The removal of one surface atom as GeH(g) on Ge(110), with one H on each top Ge atom (1.36 nm² cell) was studied in rev-vdW-DF2//r²SCAN+rVV10 (remark: not checked against measurements; an upper bound), where its energy required for removal at the least strongly held site found, any ligands being taken from the surface equals 4.51 eV.

The removal of one surface atom as SiF4(g) on Si(111), with one F on each top Si atom, after adsorbing 6.9 F per nm² (1.15 nm² cell) was studied in rev-vdW-DF2//r²SCAN+rVV10 (remark: not checked against measurements; a rebuilt layer, which a real surface needn't reach; an upper bound), where its energy required for removal at the least strongly held site found, any ligands being taken from the surface equals 0.69 eV.